Calculated properties

formula  case  theory  remark  core-level Bi 4f7/2 binding-energy shift (relative to Bi bonded to 3 C in gaseous BiMe3) [eV]  initial-state part of the Bi 4f7/2 shift (relative to Bi bonded to 3 C in gaseous BiMe3) [eV]  final-state (screening) part of the Bi 4f7/2 shift (relative to Bi bonded to 3 C in gaseous BiMe3) [eV]
gaseous bismuth trichloride (BiCl3)  Bi atom (bonded to 3 Cl), free molecule  r2SCAN ΔSCF on r2SCAN+rVV10 geometries  its lab check passed, but lacked some of these elements  3.31  3.16  0.15